First-principles data

La on Si's site with added H near the interface of nitrided SiO2 on the polar faces of 4H-SiC, interface 1 of nitrided SiO₂ on Si-face 4H-SiC (0001), 2.9 Å into the 4H-SiC; HISS (remark: one site in one model; shallow levels aren't counted; a broken-symmetry spin state); equilibrium charge state for E_F = E_VBM of 4H-SiC: 2 e; stable charge q for a Fermi energy at the 4H-SiC conduction-band edge: -1 e